Simulation summary

## GaP (space group F-43m, No. 216), in tension along [100], other stresses relaxed
r²SCAN results
true tensile stress (at 15% tensile strain): 17.2 GPa
true tensile stress (at 17.5% tensile strain): 19.9 GPa
true tensile stress (at 20% tensile strain): 22.2 GPa
true tensile stress (at 22.5% tensile strain): 24.3 GPa
true tensile stress (at 25% tensile strain): 26.0 GPa
true tensile stress (at 27.5% tensile strain): 27.2 GPa

## Ta(CH3)* + H* → Ta* + CH4* on the aluminum-terminated (110) surface of Al3Ta
optB88-vdW//rev-vdW-DF2 results
remark: the same calculation in rev-vdW-DF2 missed its lab check; the saddle is only one stage's, and another may be higher; a lower minimum lies just before the saddle; DFT didn't follow the whole path
activation barrier from the separately adsorbed reactants: 0.55 eV

## amorphous In-Ga-Zn-O (In:Ga:Zn = 1:1:4), O atom (bonded to 4 Zn at 1.92 to 2.01 Å), defect-free, quenched sample 2
LAK on r²SCAN geometries results
remark: such values missed their lab check; a learned potential made the glass
quadrupole coupling C_Q of ¹⁷O: 2.85 MHz

## amorphous In-Ga-Zn-O (In:Ga:Zn = 3:1:1), O atom (bonded to 2 In, 1 Ga and 1 Zn; 3.76 Å from the defect) at interstitial H (charge +1; as a hydroxyl; nearest metals In at 2.6 Å, Zn at 2.7 Å, In at 2.7 Å, Ga at 2.7 Å and In at 2.8 Å)
HSE06 on r²SCAN geometries results
remark: such values missed their lab check; a learned potential made the glass
quadrupole coupling C_Q of ¹⁷O: 3.37 MHz

## a single Mo adatom at a close-packed step, with Ru in every second site of its edge, of Mo(110)
r²SCAN+rVV10 results
remark: the slab's magnetism may be an artefact; the added element's arrangement is assumed
energy at the step's foot relative to the terrace: -0.493 eV

## clean TiN(100), reaction [C4H7O]* + MoCl5 → Cl* + [C4H7O]MoCl4* at a full inhibitor layer of butanal (bound by butanal → C4H7O* + ½ H2; 5.6 per nm²), 1.78 nm² cell, gas at 10 Pa
transition-state theory on rev-vdW-DF2//r²SCAN+rVV10 results
remark: not checked against measurements; each molecule is taken to wait as the bound ion; from a constrained structure, not a true saddle; other bonds change too; the adsorbed precursor is ionized, so this holds only at about one per cell; the top may be a constrained point on the way into the layer; with estimated vibrations
log10 of the net rate per site in s⁻¹, ignoring competing reactions (250 °C): -7.9
log10 of the net rate per site in s⁻¹, ignoring competing reactions (400 °C): -6.3
log10 of the net rate per site in s⁻¹, ignoring competing reactions (550 °C): -5.3

## amorphous InGaZnO4, Ga atom (neighbours O at 1.81, 1.83 and 1.86 Å; H at 1.63 Å; nearest metal Zn at 2.69 Å; 1.63 Å from the defect) at an O vacancy holding one H (charge +1; as H on metal; the missing O was bonded to 1 In, 1 Ga and 1 Zn; nearest metals Zn at 2.0 Å, Ga at 2.0 Å, In at 2.5 Å, Ga at 2.7 Å and Ga at 3.1 Å)
r²SCAN ΔSCF results
remark: not checked against measurements; a learned potential made the glass; without the cell's charged background, about 0.2 eV higher per unit of positive charge
core-level Ga 2p binding-energy shift (relative to its element's mean in the defect-free film): 0.10 eV

## ZrHfO4 (space group Pc, No. 7), hydrogen at an interstitial site, polar orthorhombic phase, Hf and Zr in alternate (001) planes, charge 0, spin 1/2, about C1 symmetry, nucleus: Hf with 7 O at 2.04 to 2.31 Å and 1 H at 2.41 Å, 3.37 Å from the atom with the most spin
HSE06 results
remark: this charge is never the stable one
net spin on the atom (in its Voronoi cell): 0.039 electrons
net d spin on the atom (in its PAW sphere): 0.037 electrons

## amorphous In-Ga-Zn-O (In:Ga:Zn = 4:2:3), In atom (bonded to 6 O at 2.08 to 2.42 Å), defect-free, quenched sample 6
r²SCAN results
remark: such values missed their lab check, which had only other elements; a learned potential made the glass
quadrupole coupling C_Q of ¹¹⁵In: -138 MHz
field-gradient asymmetry η: 0.14

## Al2O3 in non-crystalline form, reaction Al-O + NH3 → Al-NH2 + H-O of one molecule with one Al-O bond, at one 1.88 Å bond picked for a low transition state, with the attacked Al bonded to 5 O, and the leaving O to 3 Al at angles of 94° and 131° to the bond
transition-state theory on r²SCAN+rVV10 results
remark: not checked against measurements; a learned potential made the glass; other bonds change too; the search is unsure in glasses with a metal; the attacked bond doesn't fully break; no tunnelling or back reaction
log10 of the rate per bond in s⁻¹ (in equilibrium with the gas at 1 bar, 400 °C): 1.6
log10 of the rate per bond in s⁻¹ (in equilibrium with the gas at 1 bar, 900 °C): 3.0

## Si (space group Fd-3m, No. 227), ordered Ge-for-Si substitution (1 per 2 Si sites), neutral SiGe cell of symmetry F-43m
PBEsol results
mean lattice constant a (of the host's cell): 5.541 Å

## Ru (space group P63/mmc, No. 194), unsupported 0.7-nm-thick nanosheet with (10-10) faces, made, 6 atomic layers, both faces Ru-terminated and cut 0.78 Å above the next layer, with 8.7 F atoms/nm² adsorbed in an ordered layer on the top face
r²SCAN results
remark: magnetic here, unlike the bulk, perhaps spuriously; functionals differ widely on its moments
density of states at the Fermi level (per atom of the conductor): 1.05 states/(eV atom)

## monoclinic (P21/c) Hf0.5Zr0.5O2 with Ca on 3.12% of the cation sites, compensating vacancies on 1.56% of the O sites and uncompensated vacancies on 1.56% of the O sites, stress-free, one quasi-random Zr16Hf15CaO62 cell
PBEsol results
remark: not checked against measurements
energy relative to the polar Pca21 phase: -41.8 meV per formula unit

## shorted FeCAP made of (001)-oriented Pca21 Hf0.5Zr0.5O2 and (111)-oriented, titanium-terminated TiN electrodes, 8 cation planes thick, ordered alloy, rock-salt TiN strained to fit the film, abrupt single-domain model, polarization counted from cubic fluorite, with 1 O added for each outermost cation at its top interface, polarized away from the top interface, planes counted from the interface that the polarization points away from
r²SCAN+rVV10 results
remark: not checked against measurements; the film became distorted at an interface
out-of-plane polar cation-anion offset in cation plane 7: 0.16 Å

## Ta2N (space group P-31m, No. 162), tin interstitial migration
PBEsol on r²SCAN geometries results
remark: not checked against measurements
migration barrier (within the (001) plane): 1.39 eV
migration barrier (in all three dimensions): 2.91 eV
solution energy at the highest saddle (against bulk Sn): 10.41 eV

## Os (space group P63/mmc, No. 194), free-standing [2-1-10] NW (diameter 1.23 nm), 23 atoms per repeat
RPBE on rescaled r²SCAN geometries results
remark: functionals differ widely on its moments; its moments gain little, and may vanish with more k-points
density of states at the Fermi level: 1.07 states/(eV atom)